Relaxed structures from a DFT study of Pb on W's site in free-standing monolayer 2H-WSe2

They can include metastable forms and reference structures, such as a clean host or a free molecule. Learned potentials proposed many of the starting structures, and made any amorphous part.

A slab (PbSe72W35, charge -2), relaxed in rev-vdW-DF2:
108
Lattice="19.8263 0 0 -9.9132 17.1701 0 0 0 19" pbc="T T F"
Se 6.615 1.906 7.823
Se 9.914 1.909 7.82
Se 13.212 1.906 7.823
Se 0.001 2.196 7.798
Se 4.958 4.776 7.824
Se 8.262 4.77 7.821
Se 11.566 4.77 7.821
Se 14.869 4.776 7.824
Se -1.674 4.887 7.792
Se 1.676 4.888 7.792
Se 6.61 7.631 7.82
Se 9.914 7.631 7.821
Se 13.217 7.631 7.82
Se -3.308 7.664 7.809
Se 0 7.677 7.817
Se 3.309 7.664 7.809
Se -4.931 10.473 7.809
Se -1.642 10.499 7.809
Se 1.643 10.499 7.809
Se 4.931 10.473 7.809
Se 8.257 10.489 7.823
Se 11.57 10.489 7.823
Se -6.518 13.276 7.792
Se -3.265 13.332 7.817
Se 0 13.344 7.809
Se 3.265 13.332 7.817
Se 6.518 13.275 7.792
Se -8.013 16.073 7.799
Se 8.012 16.072 7.798
Se -4.843 16.178 7.792
Se -1.622 16.204 7.809
Se 1.623 16.204 7.809
Se 4.844 16.177 7.792
Se 3.293 1.902 7.853
Se 16.534 1.901 7.853
Se 9.913 13.368 7.853
Pb -0.001 0.001 9.499
W 4.958 2.863 9.5
W 8.265 2.862 9.5
W 11.562 2.862 9.5
W 14.87 2.862 9.5
W -1.693 3.039 9.5
W 1.695 3.04 9.5
W 6.612 5.727 9.5
W 9.914 5.723 9.5
W 13.216 5.727 9.5
W -3.311 5.784 9.5
W 0.001 5.787 9.5
W 3.312 5.785 9.5
W -4.951 8.588 9.5
W -1.657 8.612 9.5
W 1.658 8.612 9.5
W 4.952 8.588 9.5
W 8.26 8.582 9.5
W 11.568 8.582 9.5
W -6.56 11.41 9.5
W -3.284 11.429 9.5
W 0 11.447 9.5
W 3.284 11.429 9.5
W 6.56 11.41 9.5
W 9.913 11.446 9.5
W -8.128 14.184 9.5
W 8.128 14.183 9.5
W -4.902 14.277 9.5
W -1.626 14.3 9.5
W 1.627 14.3 9.5
W 4.902 14.277 9.5
W -6.434 17.118 9.5
W -3.248 17.147 9.5
W 3.249 17.147 9.5
W 6.435 17.118 9.5
W 0 17.164 9.5
Se 3.293 1.902 11.148
Se 16.534 1.901 11.148
Se 9.913 13.368 11.147
Se 6.615 1.906 11.176
Se 9.914 1.909 11.18
Se 13.212 1.906 11.176
Se 0.001 2.195 11.202
Se 4.958 4.776 11.176
Se 8.262 4.77 11.179
Se 11.566 4.77 11.179
Se 14.869 4.776 11.176
Se -1.674 4.887 11.208
Se 1.676 4.888 11.208
Se 6.61 7.631 11.18
Se 9.914 7.631 11.179
Se 13.217 7.631 11.18
Se -3.308 7.664 11.191
Se 0 7.677 11.182
Se 3.309 7.664 11.191
Se -4.931 10.473 11.191
Se -1.642 10.499 11.19
Se 1.643 10.499 11.19
Se 4.931 10.473 11.191
Se 8.257 10.488 11.176
Se 11.57 10.489 11.176
Se -6.518 13.276 11.208
Se -3.265 13.332 11.182
Se 0 13.344 11.19
Se 3.265 13.332 11.182
Se 6.518 13.275 11.208
Se -8.013 16.073 11.201
Se 8.013 16.072 11.201
Se -4.843 16.178 11.208
Se -1.622 16.204 11.191
Se 1.623 16.204 11.191
Se 4.844 16.177 11.208
